Task: estimate the PBEsol ΔSCF on r²SCAN+rVV10 geometries result for a surface Co atom (bonded to 7 Si, and to C of the adsorbate; 0.3 Å below the adsorbate-free surface's top heavy atom) beside reacted W(CO)6 (split into C5O5W (on Co and Si) and CO (on Co)) on adsorbate-free CoSi2(111) cut to expose an intact Si-Co-Si sandwich layer (surface concentration Γ = 0.91 nm⁻²) (remark: its lab check passed, but had no case like this; other products may be lower).
Answer: core-level Co 2p3/2 binding-energy shift (relative to the substrate's own line) 0.50 eV

Q: What does PBEsol ΔSCF on r²SCAN+rVV10 geometries give for a surface Co atom (bonded to 9 Co, and to Cl of the adsorbate; 0.1 Å above the adsorbate-free surface's top heavy atom; one of 6 alike) beside intact adsorbed MoCl5 on clean Co(0001) surface (surface concentration Γ = 1.19 nm⁻²) (remark: its lab check passed, but had no case like this; at best metastable, as a reacted form is lower; about the mean of a spin-split line)?
A: The core-level Co 2p3/2 binding-energy shift (relative to the substrate's own line) is -0.24 eV.